Calculated properties

SCAN run on HfGeSi4N8 [Pm] (remark: doubtful: it includes the strain energy of another functional's geometry) finished: energy of mixing from GeSi2N4 and HfSi2N4 in the P21/m structure = 30.70 meV/atom